Simulation summary

We ran LDA on a CuInP2S6-type monolayer of CuBiP2Se6 in its polar form (the polar form is taken with its dipole pointing up, doped by two symmetric gates, carriers at 300 K, atoms held fixed, steps are vacuum above minus below, each extrapolated to the plane midway between the outermost atoms) (remark: not checked against measurements) and found that its potential step at a p-type carrier density of 10×10¹³ cm⁻² is 301.2 mV, its potential step at a p-type carrier density of 3×10¹³ cm⁻² is 319.1 mV, its potential step at a p-type carrier density of 1×10¹³ cm⁻² is 323.0 mV, its electrostatic potential step Δφ in the undoped limit is 324.6 mV, its out-of-plane potential step at electron sheet concentration ns = 1×10¹³ cm⁻² is 312.8 mV and its out-of-plane potential step at electron sheet concentration ns = 3×10¹³ cm⁻² is 301.9 mV.